a-SiCN:H (39 at.% H, Si36N22C28H54), reaction Si-CH3 + CH3OH → Si-OCH3 + CH4 of one molecule with one Si-CH3 bond, attack at the Si of one SiN1C3 unit, 1.87 Å bond taken as typical, leaving C attached to 3 H and 1 Si at 111°, 111° and 112° to this bond by PBE0-D3(BJ) on r2SCAN+rVV10 geometries (remark: not checked against measurements; the glass is a bond-switching model) → energy of the molecule beside the bond before it reacts (relative to the free gas and the empty glass) -0.58 eV